First-principles data

DFT (r2SCAN) run on tetragonal AuNi (No. 129), at 8 GPa finished: lowest optical phonon at the zone centre (negative if imaginary) = 82.40 cm⁻¹
DFT (r2SCAN) run on tetragonal SnScAgO4 (No. 82) finished: lowest optical phonon at the zone centre (negative if imaginary) = 53.39 cm⁻¹, mean electronic relative permittivity = 3.413, long-wavelength refractive index (mean over directions) = 1.847
DFT (r2SCAN) run on tetragonal ordered Zr0.5Ti0.5PtSi (No. 115), -1.5% biaxial strain in the (001) plane finished: lowest optical phonon at the zone centre (negative if imaginary) = 106.0 cm⁻¹
DFT-PBEsol run on rhombohedral BiCa2I (No. 166) finished: lowest optical phonon at the zone centre (negative if imaginary) = 46.09 cm⁻¹